Computed values

formula & symmetry & case & functional & lowest optical phonon frequency at Γ (imaginary shown as negative) [1/cm] \\
\hline
Sr$_3$Zr$_3$In$_2$N$_2$ & P$\bar{4}$m2 & - & PET-OMat-S (machine-learned potential) & -157.9 \\
CdHgSSe & P3m1 & ε_[0001] = -0.8%, uniaxial & MACE-MPA-0 (machine-learned potential) & 28.46 \\